Simulation summary

Formula	Symmetry	Method	r2SCAN gap with SOC [eV]
Na4In3GaS8	R-3m	r²SCAN with spin–orbit coupling	1.85